- rhombohedral MgSc2ZrO6 in R3: HSE06 calculated smallest direct gap 6.185 eV
- tetragonal Cu2AlBSe4 in I-4, +1.5% uniaxial strain along [001]: GGA-PBEsol calculated band gap 1.36 eV